Calculated properties

Within HSE12s, hexagonal intermetallic BaMgGa4 (space group P6/mmm, hexagonal) is found to have a theoretical band gap of 0.0 eV.

Within DFT-r2SCAN, a slab cut parallel to the (101) plane of intermetallic TiHg (about 14 Å thick, with Ag for the outermost Hg) is found to have a theoretical band gap of 0.0 eV.

SrAl (space group P63/mmc) was studied in DFT-HSE06, where its theoretical band gap equals 0.0 eV.

trigonal Ti6N2O(10-10) surface (space group P-31m, trigonal) (8.9 Å film) was studied in r2SCAN+D3(BJ)-ATM, where its theoretical band gap equals 0.0 eV.

Within DFT-HSE06, NiAuSnBi (space group P3m1) is found to have a theoretical band gap of 0.0 eV.

orthorhombic intermetallic Sc3Hf4Zr4 (space group Immm, orthorhombic) was studied in DFT-PBEsol, where its theoretical band gap equals 0.0 eV.

orthorhombic niobium platinum silicide NbPtSi (space group Pnma, orthorhombic) was studied in HSE12, where its theoretical band gap equals 0.0 eV.

Ruddlesden–Popper potassium tetrafluoronickelate(II) was studied in LDA+U+SOC (remark: not the ground state), where its theoretical band gap equals 4.0 eV.

orthorhombic strontium magnesium antimonide Sr2MgSb2(1 0 0) surface (space group Cmc21, orthorhombic) (7.1 Å film) was studied in HISS, where its theoretical band gap equals 0.9 eV.

Within PBEsol+D3(BJ), a (0 1 0)-oriented surface of lithium azide (LiN3) (space group C2/m, monoclinic) (11.5 Å film) is found to have a theoretical band gap of 3.9 eV.

Within DFT-HSE06, tetragonal intermetallic FeCoPdNi(1 1 0) surface (space group P4mm, tetragonal) (5.4 Å film) is found to have a theoretical band gap of 0.0 eV.

Within DFT-PBEsol, La2Ni (space group C2/m) is found to have a theoretical band gap of 0.0 eV.

Within DFT-HSE06, WPd3Cu2 (space group P4/mmm) is found to have a theoretical band gap of 0.0 eV.

Within DFT-HSE06, the (11-20) surface of Y2ZnGa3 (space group P3m1) (4.3 Å film) is found to have a theoretical band gap of 0.0 eV.

tetragonal intermetallic ZrPt5Zn4(1 1 0) surface (space group P4/mmm, tetragonal) (4.1 Å film) was studied in DFT-HSE06, where its theoretical band gap equals 0.0 eV.

Within DFT-HSE06, cubic ordered CoGa0.5Al0.5(1 1 0) surface (space group Fm-3m, cubic) (4.0 Å film) is found to have a theoretical band gap of 0.0 eV.